With DFT (r2SCAN), we obtain for an O atom (bonded to 1 In and 2 Ga; 2.92 Å from the defect) at interstitial H (charge -1; as H on metal; nearest metals In at 1.8 Å, In at 2.3 Å, Ga at 3.2 Å, Zn at 3.5 Å and Ga at 3.5 Å) in low-density a-InGaZnO<sub>4</sub> model with ρ = 5.53 g·cm⁻³ (remark: not checked against measurements; a learned potential made the glass; usually not the lowest form at this charge; without the cell's charged background, about 0.2 eV higher per unit of positive charge; with the core hole its sign may differ) an initial-state O 1s core-level binding energy shift relative to the O average in the defect-free film of 0.30 eV and a change in the atom's initial-state O 1s binding energy on introducing the defect of -0.40 eV.